DFT results

At the r2SCAN+D4 level, a sheet of TlGaS2 (P3m1) (4 layers) (remark: doubtful) shows a work function of 6.87 eV.
According to PBE, a (11-20)-oriented surface of Cd2Mn3Te5 (cadmium manganese telluride) (R3m, #160) (slab thickness = 4.5 Å) (remark: not the ground state; doubtful: it includes the strain energy of another functional's geometry) has a surface energy of 0.27 J/m².
According to LDA, Sr2PbO4-type Cd2SnO4(010) surface (slab thickness = 14.9 Å) has a calculated band gap of 0.51 eV.
According to LDA, a sheet of tetragonal SnO (2 layers thick) has a cleavage energy of 0.49 J/m².